[r²SCAN] interstitial O near the SiO2/Si0.75Ge0.25(001) interface, with the Si0.75Ge0.25 strained to Si, 1.9 Å into the amorphous SiO2 from interface 1, bonded to 1 Ge + 2 Si at charge +1, bonded to 2 Si at charge -2, Fermi level at the VBM of Si0.75Ge0.25, against O2 molecules (remark: one site in one model; its depth differs with its charge; not checked against measurements): E^f (q = +1) = -2.69 eV